DFT results

formula	symmetry	method	result
Sr3Zr2O7	Ccce	a search for surface states (r2SCAN)	calculated reach of filled surface states into the gap 0.00 eV
KGe2N3	Cmc21	HSE06+D3	energy of formation -0.30 eV/atom